{"formula": "Mg3Au3Ga8", "sg": "Immm, No. 71", "xc": "DFT-r2SCAN", "density of states at the Fermi level [per eV per atom]": 0.19}